DFT results

monoclinic HfO2 in P21/c, Na on Hf's site, net spin 2 μB at charge +1 and 1 μB at charge 0
functional: DD-r2SCAN + one-dimensional multiphonon theory with HSE06 coupling
remark: the same atoms are lower as another defect; one vibration describes it poorly; the host also self-traps holes; from an extrapolated curve; near or past the s-wave limit, so it only shows fast capture; such values missed their lab check badly, and real capture can be far faster
direct multiphonon capture cross-section at 300 K (hole capture at charge 0): 3.6e-14 cm²